Computed values

- α-cristobalite SiO2(101) with 4.9 NH2 per nm², etch step (*O)SiF3 + HF(g) + NH3(g) → *OH + NH3(g) + SiF4(g) (HF breaking the last Si-O back bond, with NH3 as the proton's relay; once the site has reacted with 2 HF), 1.63 nm² cell: transition-state theory on HSE06-D3(BJ)//r²SCAN+rVV10 with a CCSD(T) cluster correction (remark: r2SCAN+rVV10 missed its lab check on barriers; the products lie above the transition state; the surface is metastable, as it has a lower form) decimal logarithm of the rate constant for barrier crossing from an intermediate, k in s⁻¹, 25 °C 2.9, decimal logarithm of the rate constant for barrier crossing from an intermediate, k in s⁻¹, 250 °C 7.5, decimal logarithm of the rate constant for barrier crossing from an intermediate, k in s⁻¹, 600 °C 10.0
- otherwise uncovered silicon (001) surface with 2×1 periodicity, reaction SiH2Cl* → SiH2* + Cl* (decomposition of an adsorbed fragment; the group's Cl moves to a surface Si atom that is three or more bonds from its site, and its Si atom bonds to a surface Si atom that is two bonds from its site) at the two atoms of one dimer (Si-SiH2Cl and Ge-Cl), slab model with a 2.36 nm² lateral cell: transition-state theory on rev-vdW-DF2//r²SCAN+rVV10 (remark: r2SCAN+rVV10 missed its lab check on barriers; a state with two lone dangling bonds may have a lower, spin-polarized form; the reference surface relaxed to a lower form) lg(k/s⁻¹) at 400 °C 8.2
- bare TiN(100), reaction SiH2I2 → SiH2I* + I* (dissociative adsorption), 1.16 nm² cell: transition-state theory on RPBE//r²SCAN+rVV10 (remark: r2SCAN+rVV10 missed its lab check on barriers; a barrierless path may exist; its electronic state is in doubt) log k (base 10, s⁻¹) referenced to the adsorbed state, T = 100 °C 9.8, log k (base 10, s⁻¹) referenced to the adsorbed state, T = 200 °C 10.3, log k (base 10, s⁻¹) referenced to the adsorbed state, T = 300 °C 10.6, log k (base 10, s⁻¹) referenced to the adsorbed state, T = 400 °C 10.9
- Ge(100)-(2×1), with one Br on each dimer atom, etch step (*Ge)GeBr3 + F(g) → *Ge• + GeBr3F(g) (F• breaking the last Ge-Ge back bond; once the site has reacted with 2 Br2), 1.28 nm² cell: transition-state theory on RPBE//r²SCAN+rVV10 (remark: r2SCAN+rVV10 missed its lab check on barriers; includes the strain of a crowded layer; semilocal DFT tends to lower or remove radicals' barriers) common logarithm of the elementary-step rate constant in s⁻¹ at 25 °C, referenced to the adsorbed state 10.9, common logarithm of the elementary-step rate constant in s⁻¹ at 250 °C, referenced to the adsorbed state 11.5, common logarithm of the elementary-step rate constant in s⁻¹ at 600 °C, referenced to the adsorbed state 11.8
- bare InN(10-10), reaction N2H4(g) → N2H3* + H* (dissociative adsorption; N2H3 goes to the In atom and H to the N atom) at two bonded surface atoms (bare In and bare N), slab model with a 1.61 nm² lateral cell: transition-state theory on HSE06-D3(BJ)//r²SCAN+rVV10 (remark: r2SCAN+rVV10 missed its lab check on barriers) log k (base 10, s⁻¹) referenced to the adsorbed state, T = 400 °C 9.2, log k (base 10, s⁻¹) referenced to the adsorbed state, T = 550 °C 9.9, log k (base 10, s⁻¹) referenced to the adsorbed state, T = 700 °C 10.5
- anatase TiO2 (101) surface without adsorbates, etch step *OH + *OH → *O + H2O(g) (H2O forming from OH and a neighbouring OH; once the site has reacted with 2 HBr), simulation box with 1.16 nm² in-plane area: transition-state theory on rev-vdW-DF2//r²SCAN+rVV10 (remark: not checked against measurements; the initial surface may have a lower form; the products lie above the transition state) common logarithm of the barrier-crossing rate coefficient in s⁻¹ at 25 °C 0.5, common logarithm of the barrier-crossing rate coefficient in s⁻¹ at 250 °C 5.6, common logarithm of the barrier-crossing rate coefficient in s⁻¹ at 600 °C 8.2
- hydroxylated α-Al2O3(0001), with 15.3 bridging OH per nm², reaction (O)2AlMe* + H2O → (O)2Al(OH)* + CH4 (co-reactant's ligand exchange; following O-H* + AlMe3 → O-AlMe2* + CH4 and then O-H* + O-AlMe2* → (O)2AlMe* + CH4; the grafted Al is bonded to two O and one OH of the surface), 1.37 nm² cell: transition-state theory on rev-vdW-DF2//r²SCAN+rVV10 (remark: r2SCAN+rVV10 missed its lab check on barriers) log k (base 10, s⁻¹) referenced to the adsorbed state, T = 300 °C 2.8, log k (base 10, s⁻¹) referenced to the adsorbed state, T = 400 °C 4.2
- GaN(0001) with 0.75 ML F (relative to top-layer Ga), ligand transfer F* + Hhfac → hfac* + HF, which hands hfac to a top Ga atom (originally bonded to 3 N and 3 F), periodic surface cell, 1.40 nm² in area: transition-state theory on HSE06-D3(BJ)//r²SCAN+rVV10 (remark: r2SCAN+rVV10 missed its lab check on barriers; a higher saddle may lie on the way; other bonds change too; the polar slab has an unscreened field; the products lie above the transition state) common logarithm of the elementary-step rate constant in s⁻¹ at 150 °C, referenced to the adsorbed state 8.7, common logarithm of the elementary-step rate constant in s⁻¹ at 250 °C, referenced to the adsorbed state 9.4, common logarithm of the elementary-step rate constant in s⁻¹ at 350 °C, referenced to the adsorbed state 9.9